DFT results

Task: estimate the r²SCAN+rVV10 result for SnSi [P63mc].
Answer: ρ 4.52 g/cm³, energy above the lowest-energy combination of other phases 160 meV per atom and cohesive energy of the solid 3.96 eV/atom

Task: estimate the r2SCAN result for Hf₂CO [P4/mmm].
Answer: cell volume per atom 12.0 Å^3/atom

Task: estimate the HSE06 result for Ga8Ge2As8H9Cl8F [P3m1].
Answer: calculated energy band gap 1.56 eV

Task: estimate the HSE06 result for ScAlTeO₆ [P321].
Answer: calculated lowest direct bandgap 5.40 eV and calculated fundamental gap including spin–orbit effects 5.34 eV

Task: estimate the r²SCAN+U result for Cu₃CdO₄ [Pm3̄n].
Answer: maximum IR mode intensity 1860 km/mol per formula unit, total integrated infrared absorption intensity per unit volume 43.28 km/mol per Å³, strength of the most intense infrared absorption line normalised to the summed strength of all lines 50 % and highest Γ-point phonon frequency without LO–TO splitting 562 cm⁻¹

Task: estimate the r2SCAN result for HfTi₃Ir₄SnSb₃ [P4̄3m].
Answer: bulk modulus B0 168 GPa

Task: estimate the r2SCAN result for Sc2TiN3 [P-3m1] (spin-orbit: if heavy).
Answer: Allen–Dynes logarithmic average frequency 39.9 meV, clean-limit λL (r2SCAN, SOC-corrected where applicable) 53 nm, clean-limit coherence length (r2SCAN, with any SOC correction) 1658 nm and product λ⟨ω²⟩ of EPC constant and mean square phonon frequency in r2SCAN, with any SOC correction 821 meV²

Q: What does r²SCAN+D4 give for the PtP₂(011̄2) surface [R3̄m]?
A: The surface formation energy is 1.20 J m-2.

Task: estimate the linear response in LDA result for Sc₃O₂S₂ [R3̄m].
Answer: max. Stoner factor 0.43

Q: What does HSE06, of the electrons alone, at long wavelengths give for CaCuTiNbO₆ [R3]?
A: The n_max − n_min is 0.122 and the optical refractive index is 2.287.

Q: What does HSE06 give for Li3In2AlTe6 [I-42d]?
A: The calculated lowest direct bandgap is 2.50 eV.

Task: estimate the r2SCAN result for beta-Ca₃N₂.
Answer: a-axis lattice thermal conductivity at 300 K (r2SCAN, phonon BTE) 6.96 W m⁻¹ K⁻¹, component of the lattice thermal conductivity tensor along b at 300 K (DFT-r2SCAN, BTE) 6.96 W m⁻¹ K⁻¹, lattice thermal conductivity along [001] at 300 K obtained by solving the BTE with r2SCAN force constants 8.21 W m⁻¹ K⁻¹, cutoff MFP giving half of the total lattice thermal conductivity at 300 K by the BTE with the r2SCAN meta-GGA 35.1 nm, average lattice thermal conductivity κL at 300 K without isotope scattering (Boltzmann transport equation, r2SCAN) 7.46 W m⁻¹ K⁻¹ and four-phonon scattering rate of heat-carrying phonons normalized to their total rate at 300 K (Boltzmann equation, r2SCAN functional) 3.5 %

Task: estimate the r²SCAN+rVV10 result for the (02-21) surface of Ga3AsS3 [R3m] (remark: may be polar).
Answer: surface formation energy 0.78 J m-2

Task: estimate the r²SCAN+rVV10 result for the SbAsTe₃(103) surface [Pnma].
Answer: surface formation energy 0.25 J m-2

Task: estimate the r2SCAN result for TiAlGe [Cmcm].
Answer: ρ 5.20 g/cm³, energy above the lowest-energy combination of other phases 46 meV per atom, cohesive energy of the solid 4.50 eV/atom and Fermi-level density of states 0.40 per eV per atom

Q: What does r2SCAN give for Sc₂InN [P6₃/mmc]?
A: The bulk resistivity at room temperature is 21.9 uOhm cm.